First-principles data

rhombohedral Ga2Cr5C3 [R-3m, No. 166] by r2SCAN → total magnetic moment per atom 0.64 μ_B/atom
ZrFeC2 [P4/nmm] by r2SCAN → elastic tensor component C44 97.73 GPa, VRH Poisson's ratio 0.290, longitudinal sound velocity v_l (polycrystalline) 7.921 km s⁻¹, shear sound speed (polycrystalline) 4.304 km s⁻¹, Debye temperature Θ_D from the average sound velocity 660.4 K